{"compound": "RuPt9Pd2", "space_group": "No. 123", "system": "Au at the Pt position (Au_Pt) (site 1 of 4), on 1 of 18 sublattice sites", "method": "HSE06", "remark": "doubtful: it includes the strain energy of another functional's geometry", "energy of substitution [eV]": 0.67}
{"compound": "La4SnSe3", "space_group": "I4/mmm", "system": "Sb substituting for Sn, 1 in 4", "method": "MACE-MPA-0 (machine-learned potential)", "energy of substitution [eV]": -0.92}
{"compound": "Ba6IrPt2", "space_group": "No. 148", "system": "Cu at the Ir position (Cu_Ir), on 1 of 4 sublattice sites", "method": "HSE06", "energy of substitution [eV]": 0.23}
{"compound": "tetragonal Cu3AsS4", "system": "Sn at the S position (Sn_S), on 1 of 16 sublattice sites", "method": "r2SCAN+D3(BJ)-ATM", "remark": "doubtful: it includes the strain energy of another functional's geometry", "energy of substitution [eV]": 1.60}
{"compound": "MgYCuP2", "space_group": "P3m1", "system": "Ag substituting for Mg, 1 in 9", "method": "r2SCAN", "remark": "doubtful", "energy of substitution [eV]": 1.58}
{"compound": "BaPt2In", "space_group": "P63/mmc", "system": "Sr substituting for Ba, 1 in 8", "method": "LDA", "remark": "doubtful: it includes the strain energy of another functional's geometry", "energy of substitution [eV]": 0.03}
{"compound": "TaNb2Mo3", "space_group": "No. 123", "system": "vanadium at the Nb position, on 1 of 8 sublattice sites", "method": "GAM", "remark": "doubtful: it includes the strain energy of another functional's geometry", "energy of substitution [eV]": 0.28}
{"compound": "M-type LuTaO4", "space_group": "C2/c", "system": "Sb substituting for Lu, 1 in 4", "method": "PBEsol", "energy of substitution [eV]": 6.68}
{"compound": "Zr5Te4", "space_group": "No. 87", "system": "Bi at the Zr position (Bi_Zr) (12-fold site), on 1 of 15 sublattice sites", "method": "r2SCAN", "energy of substitution [eV]": 1.21}
{"compound": "Sr2MgAu4In3", "space_group": "No. 21", "system": "Pt at the Au position (Pt_Au) (site 1 of 3), on 1 of 12 sublattice sites", "method": "HSE06", "energy of substitution [eV]": -0.55}
{"compound": "ordered InP0.75Sb0.25", "space_group": "No. 1", "system": "Pb at the In position (Pb_In) (site 1 of 8), on 1 of 16 sublattice sites", "method": "SevenNet-l3i5 (machine-learned potential)", "energy of substitution [eV]": 0.73}
{"compound": "β-HgS", "space_group": "F-43m", "system": "Pb substituting for Hg, 1 in 16", "method": "OFR2", "remark": "doubtful: it includes the strain energy of another functional's geometry", "energy of substitution [eV]": -0.25}
{"compound": "chalcopyrite AgInS2", "space_group": "I-42d", "system": "Cu substituting for Ag, 1 in 8", "method": "PBEsol", "energy of substitution [eV]": -0.21}
{"compound": "cubic TiS2", "system": "Ca at the Ti position (Ca_Ti), on 1 of 16 sublattice sites", "method": "r2SCAN+SOC", "energy of substitution [eV]": 1.70}
{"compound": "PdNb2S6", "space_group": "C2/m", "system": "Te substituting for S (site 2 of 3), 1 in 18", "method": "r2SCAN+D3(BJ)", "energy of substitution [eV]": 1.11}
{"compound": "Mg2Co2Ge", "space_group": "C2/m", "system": "As substituting for Ge, 1 in 6", "method": "PBEsol", "energy of substitution [eV]": -0.02}
{"compound": "Hf2Ge", "space_group": "No. 140", "system": "Na at the Hf position (Na_Hf), on 1 of 16 sublattice sites", "method": "PBEsol", "energy of substitution [eV]": 3.27}
{"compound": "Zn3Ta2O8", "space_group": "No. 15", "system": "Bi at the Zn position (Bi_Zn) (site 1 of 2), on 1 of 6 sublattice sites", "method": "LDA", "remark": "doubtful: it includes the strain energy of another functional's geometry", "energy of substitution [eV]": 3.33}
{"compound": "SrAg2Al2", "space_group": "No. 67", "system": "Cd at the Al position (Cd_Al) (4-fold site), on 1 of 12 sublattice sites", "method": "r2SCAN", "energy of substitution [eV]": 0.11}
{"compound": "ordered HfSe1.5Te0.5", "space_group": "No. 156", "system": "Sb at the Te position (Sb_Te) (site 1 of 2), on 1 of 8 sublattice sites", "method": "rVV10", "energy of substitution [eV]": 1.29}
{"compound": "gamma-MoC", "space_group": "P-6m2", "system": "Pb substituting for Mo, 1 in 18", "method": "SevenNet-l3i5 (machine-learned potential)", "energy of substitution [eV]": 7.24}
{"compound": "Ni3Ga7", "space_group": "No. 229", "system": "Pt at the Ni position (Pt_Ni), on 1 of 12 sublattice sites", "method": "MACE-MPA-0 (machine-learned potential)", "energy of substitution [eV]": -0.63}
{"compound": "Cd3In2GeO8", "space_group": "No. 1", "system": "Sb at the Cd position (Sb_Cd) (site 1 of 3), on 1 of 6 sublattice sites", "method": "BLYP", "remark": "doubtful: it includes the strain energy of another functional's geometry", "energy of substitution [eV]": 0.34}
{"compound": "BaNbO3", "space_group": "No. 194", "system": "Sb at the Nb position (Sb_Nb), on 1 of 8 sublattice sites", "method": "r2SCAN", "energy of substitution [eV]": 4.60}
{"compound": "InGa2Al2Sb5", "space_group": "Cm", "system": "Si substituting for Ga (site 1 of 2), 1 in 6", "method": "HSE06", "remark": "doubtful: it includes the strain energy of another functional's geometry", "energy of substitution [eV]": 1.83}
{"compound": "Cr2AlC MAX phase", "space_group": "No. 194", "system": "Re at the Al position (Re_Al), on 1 of 8 sublattice sites", "method": "PBEsol", "remark": "doubtful: the cells may be in different spin or electronic states, so their differences needn't come from the stated change", "energy of substitution [eV]": 1.26}
{"compound": "Mg2Pt6B", "space_group": "No. 225", "system": "Ag at the Mg position (Ag_Mg), on 1 of 8 sublattice sites", "method": "PBEsol", "energy of substitution [eV]": 2.56}
{"compound": "PtPd6Ag", "space_group": "No. 225", "system": "Cd at the Pd position (Cd_Pd), on 1 of 24 sublattice sites", "method": "HSE06", "energy of substitution [eV]": -1.44}
{"compound": "pyrite IrO2", "system": "Ti at the Ir position (Ti_Ir), on 1 of 16 sublattice sites", "method": "BLYP", "remark": "doubtful: it includes the strain energy of another functional's geometry", "energy of substitution [eV]": -6.59}
{"compound": "Sc2AgSi2", "space_group": "No. 127", "system": "Er at the Sc position (Er_Sc), on 1 of 12 sublattice sites", "method": "PBEsol", "energy of substitution [eV]": 0.33}
{"compound": "UOTe", "space_group": "No. 129", "system": "Cl at the O position (Cl_O), on 1 of 8 sublattice sites", "method": "MACE-MPA-0 (machine-learned potential)", "energy of substitution [eV]": 4.54}
{"compound": "NaAuPbTe2", "space_group": "No. 2", "system": "Ag at the Pb position (Ag_Pb), on 1 of 6 sublattice sites", "method": "PBEsol", "energy of substitution [eV]": 1.34}